{"formula": "tetragonal Ca5Mo4O16(AsO4)", "sg": "I4_1/a", "xc": "r2SCAN+U", "net spin moment [μ_B/atom]": 0.03}
{"formula": "NaLi3Ti4B12", "sg": "R-3m", "xc": "r2SCAN", "net spin moment [μ_B/atom]": 0.00}
{"formula": "triclinic Ni3Ga2Al", "sg": "P1", "xc": "r2SCAN", "net spin moment [μ_B/atom]": 0.00}
{"formula": "trigonal Mg9Hg8Br18", "sg": "P-31m", "xc": "r2SCAN", "net spin moment [μ_B/atom]": 0.00}
{"formula": "monoclinic Lu2Sc4ReN8", "sg": "C2/m", "xc": "r2SCAN", "net spin moment [μ_B/atom]": 0.00}
{"formula": "monoclinic ScZr2C3", "sg": "C2/m", "xc": "r2SCAN", "net spin moment [μ_B/atom]": 0.00}
{"formula": "orthorhombic YPd4HgCd", "sg": "Cmmm", "xc": "LDA", "net spin moment [μ_B/atom]": 0.00}
{"formula": "orthorhombic Cd2Al2O5", "sg": "Ima2", "xc": "r2SCAN", "net spin moment [μ_B/atom]": 0.00}
{"formula": "orthorhombic ordered Mg0.5Zn0.5I2", "sg": "Pnma", "xc": "r2SCAN+rVV10", "net spin moment [μ_B/atom]": 0.00}
{"formula": "Ba23PdMo8O48", "sg": "P4/m", "xc": "r2SCANh", "net spin moment [μ_B/atom]": 0.00}
{"formula": "orthorhombic Ti3Sn2O8", "sg": "Pbam", "xc": "r2SCAN", "net spin moment [μ_B/atom]": 0.00}
{"formula": "WC-type NbN", "xc": "PBEsol", "net spin moment [μ_B/atom]": 0.00}
{"formula": "monoclinic Pt10Au3Zn9", "sg": "C2/m", "xc": "r2SCAN", "net spin moment [μ_B/atom]": 0.00}
{"formula": "hexagonal TiSi2N4", "sg": "P6_3/mmc", "xc": "r2SCAN", "net spin moment [μ_B/atom]": 0.00}
{"formula": "hexagonal Ga2O3", "sg": "P6_1", "xc": "r2SCAN", "net spin moment [μ_B/atom]": 0.00}
{"formula": "triclinic Li4C24O15N4H24Te", "sg": "P1", "xc": "r2SCAN+D4", "net spin moment [μ_B/atom]": 0.00}
{"formula": "monoclinic ZnRhO3", "sg": "C2/m", "xc": "r2SCAN", "net spin moment [μ_B/atom]": 0.20}
{"formula": "monoclinic MgSc4Al6O16", "sg": "C2/m", "xc": "r2SCAN", "net spin moment [μ_B/atom]": 0.00}
{"formula": "hexagonal La3InN2", "sg": "P6_3/mmc", "xc": "r2SCAN", "remark": "the magnetic order is undecided", "net spin moment [μ_B/atom]": 0.10}
{"formula": "trigonal Li3Ag15IBr17", "sg": "P31m", "xc": "r2SCAN+D4", "net spin moment [μ_B/atom]": 0.00}
{"formula": "tetragonal Cu2CdSiSe4", "sg": "I-42m", "xc": "r2SCAN", "net spin moment [μ_B/atom]": 0.00}
{"formula": "Zr2Ta2C3N", "sg": "I4/mmm", "xc": "r2SCAN", "net spin moment [μ_B/atom]": 0.00}
{"formula": "monoclinic La6InHf10Se6S20", "sg": "C2/m", "xc": "r2SCAN", "net spin moment [μ_B/atom]": 0.00}
{"formula": "orthorhombic AlO(OH)", "sg": "Cmc2_1", "xc": "r2SCAN", "net spin moment [μ_B/atom]": 0.00}